| crystal | system | functional | remark | result |
|---|---|---|---|---|
| reaction HF + Si(OH)2(CF3)(OSiH3) → SiH3(OH) + SiF(OH)2(CF3) in aqueous solution | un-ionized molecules at 1 M in pure water, without explicit solvation | PBE0-D3(BJ)/SMD//B3LYP-D4 | checked against only a few measurements; the continuum hydrates HF too weakly | Δ_rG(25 °C) -18.9 kJ mol⁻¹ |
| reaction Si(OH)2(NH2)(NHSiH3) + H2O2 → SiH3(NH2) + Si(OH)2(NH2)(OOH) in aqueous solution | un-ionized molecules at 1 M in pure water, without explicit solvation | DLPNO-CCSD(T)/CBS//B3LYP-D4 plus ωB97M-V/SMD solvation | checked against only a few measurements | Δ_rG(25 °C) -17.2 kJ mol⁻¹ |
| aqueous reaction HF + H16GeO2Si9 (SMILES [OH][Ge]1([OH])[SiH]2[SiH2][SiH]3[SiH2][SiH]([SiH2]2)[SiH2][SiH]1[SiH2]3) → H17FGeO2Si9 (SMILES [OH][Ge]([OH])([F])[SiH]1[SiH2][SiH]2[SiH2][SiH2][SiH2][SiH]([SiH2]2)[SiH2]1) | un-ionized molecules at 1 M in pure water, without explicit solvation | ωB97M-V/SMD//B3LYP-D4 | checked against only a few measurements; the continuum hydrates HF too weakly | Δ_rG(25 °C) -33.2 kJ mol⁻¹; electronic energy difference ΔE_el (products minus reactants) -62.1 kJ mol⁻¹ |
| reaction H2O + Si(OH)3(CH2SiF3) → Si(OH)3(CH3) + SiF3(OH) in aqueous solution | un-ionized molecules at 1 M in pure water, without explicit solvation | r2SCAN-D4/SMD//B3LYP-D4 | checked against only a few measurements | Δ_rG(25 °C) -87.8 kJ mol⁻¹ |
| the aqueous reaction H3PO4 + Zr(OH)(OSiH3)3 → Zr(OH)(OSiH3)2(OP(O)(OH)2) + SiH3(OH) | undissociated molecules at 1 mol/L in pure water, no explicit solvent | ωB97M-V/SMD//B3LYP-D4 | checked against only a few measurements | Δ_rG(25 °C) -2.3 kJ mol⁻¹; electronic energy difference ΔE_el (products minus reactants) -17.5 kJ mol⁻¹ |
| the aqueous reaction SiF2(CH3)(OSiH3) + H3PO4 → SiF2(CH3)(OP(O)(OH)2) + SiH3(OH) | undissociated molecules at 1 mol/L in pure water, no explicit solvent | ωB97M-V/C-PCM//B3LYP-D4 | checked against only a few measurements | Δ_rG(25 °C) 19.8 kJ mol⁻¹ |
| aqueous-phase reaction between HF and SiF3(OGa(OH)2(H2O)) producing SiF4 and Ga(OH)3(H2O) | un-ionized molecules at 1 M in pure water, without explicit solvation | r2SCAN-D4/SMD//B3LYP-D4 | checked against only a few measurements; the continuum hydrates HF too weakly | Δ_rG(25 °C) 5.5 kJ mol⁻¹ |
| reaction NH2OH + SiH2(GeH3)2 → SiH(GeH3)2(ONH2) + H2 in aqueous solution | un-ionized molecules at 1 M in pure water, without explicit solvation | ωB97M-V/SMD//B3LYP-D4 | checked against only a few measurements | Δ_rG(25 °C) -37.0 kJ mol⁻¹; electronic energy difference ΔE_el (products minus reactants) -36.0 kJ mol⁻¹ |
| reaction Si(NH2)3(OSiF3) + H3PO4 → Si(OH)(NH2)3 + SiF3(OP(O)(OH)2) in water | un-ionized molecules at 1 M in pure water, without explicit solvation | r2SCAN-D4/SMD//B3LYP-D4 | checked against only a few measurements | Δ_rG(25 °C) 34.4 kJ mol⁻¹ |
| step Si(OH)3(OC(O)(CH3)) + H2O → CH3COOH + Si(OH)4 in aqueous medium | un-ionized molecules at 1 M in pure water, without explicit solvation | ωB97M-V/SMD//B3LYP-D4 | checked against only a few measurements | Δ_rG(25 °C) -23.3 kJ mol⁻¹; electronic energy difference ΔE_el (products minus reactants) -10.1 kJ mol⁻¹ |
| aqueous-phase reaction between HCl and Mo(O)2(OH)(NHMo(O)2(OH)) producing Mo(O)2(OH)(NH2) and Mo(O)2Cl(OH) | un-ionized molecules at 1 M in pure water, without explicit solvation | ωB97M-V/SMD//B3LYP-D4 | checked against only a few measurements | Δ_rG(25 °C) -78.5 kJ mol⁻¹; electronic energy difference ΔE_el (products minus reactants) -84.4 kJ mol⁻¹ |
| the aqueous reaction H2O + Si(OH)3(SiH2F) → SiH3F + Si(OH)4 | undissociated molecules at 1 mol/L in pure water, no explicit solvent | ωB97M-V/C-PCM//B3LYP-D4 | checked against only a few measurements | Δ_rG(25 °C) -141.1 kJ mol⁻¹ |
| aqueous process that converts HCl + Al(OH)2(NHAlF(OH)(H2O))(H2O) to Al(OH)2(NH2)(H2O) + AlFCl(OH)(H2O) | un-ionized molecules at 1 M in pure water, without explicit solvation | DLPNO-CCSD(T)/CBS//B3LYP-D4 plus ωB97M-V/SMD solvation | checked against only a few measurements | Δ_rG(25 °C) -71.9 kJ mol⁻¹ |
| reaction H2O2 + Hf(OH)3(NH2) → NH3 + Hf(OH)3(OOH) in aqueous solution | un-ionized molecules at 1 M in pure water, without explicit solvation | ωB97M-V/C-PCM//B3LYP-D4 | checked against only a few measurements | Δ_rG(25 °C) -73.5 kJ mol⁻¹ |
| the aqueous reaction HBr + Zn(OH)(SeH)(H2O)2 → ZnBr(OH)(H2O)2 + SeH2 | undissociated molecules at 1 mol/L in pure water, no explicit solvent | r2SCAN-D4/SMD//B3LYP-D4 | checked against only a few measurements | Δ_rG(25 °C) -55.3 kJ mol⁻¹ |
| the aqueous reaction Si(OH)3(OC(O)(CH3)) + HF → CH3COOH + SiF(OH)3 | undissociated molecules at 1 mol/L in pure water, no explicit solvent | DLPNO-CCSD(T)/CBS//B3LYP-D4 plus ωB97M-V/SMD solvation | checked against only a few measurements; the continuum hydrates HF too weakly | Δ_rG(25 °C) -57.7 kJ mol⁻¹ |